First-principles data

1. rhombohedral In4AlPSb4 (R3m): r2SCAN meta-GGA heat of formation -0.24 eV per atom